First-principles data

Q: What does SevenNet-l3i5 (machine-learned potential) give for Cu2NiSiS4 (space group I-42m) (remark: not the ground state)?
A: The average volume per atom is 17.5 Å3/atom.

Task: estimate the PET-MAD-S 1.6 (machine-learned potential) result for CsKLuInCl₆ (space group R3).
Answer: average volume per atom 33.4 Å3/atom